DFT results

Task: estimate the HISS result for EuPtGe (001) (space group P213, #198) (d_slab = 12.9 Å).
Answer: work function 3.75 eV

Q: What does r2SCAN+SOC give for Ca2LaAg2Ge2 (11-20) (space group R-3m, #166) (d_slab = 11.4 Å)?
A: The work function is 3.23 eV.

Q: What does r²SCAN give for the (100) surface of HfCoSi (space group I4/mmm) (5.5 Å film)?
A: The work function is 4.14 eV.

Task: estimate the SCAN+rVV10 result for ScTi2Sb (110) (space group Cmcm, #63) (d_slab = 7.8 Å).
Answer: work function 3.70 eV

Task: estimate the GGA-PBEsol result for Nb10Mo (001) (space group C2/m, #12) (d_slab = 18.5 Å).
Answer: work function 3.87 eV

Task: estimate the GGA-PBEsol result for the (001) surface of YIrSn (space group Pnma) (15.9 Å film).
Answer: work function 3.40 eV

Task: estimate the GGA-PBEsol result for a (100)-oriented slab of CrCo5 (slab thickness ca. 7 Å, Miller indices {110} in the underlying cubic lattice, Rh substitution at the outermost Co positions) (remark: doubtful).
Answer: work function 4.73 eV

Q: What does r²SCAN give for TiPd8 (001) (space group I4/mmm, #139) (d_slab = 5.8 Å)?
A: The work function is 4.77 eV.